| Crystal | Case | Method | Remark | ¹⁷O NMR quadrupolar coupling parameter C_Q [MHz] |
|---|---|---|---|---|
| amorphous InGaZnO4 of low density (5.24 g/cm³) | O atom (bonded to 2 Ga and 1 Zn; 3.21 Å from the defect) at interstitial H (charge -1; as H on metal; nearest metals Ga at 1.6 Å, Zn at 1.8 Å, Ga at 3.0 Å, Zn at 3.2 Å and Ga at 3.3 Å) | LAK on r²SCAN geometries | such values missed their lab check; a learned potential made the glass; usually not the lowest form at this charge | 5.00 |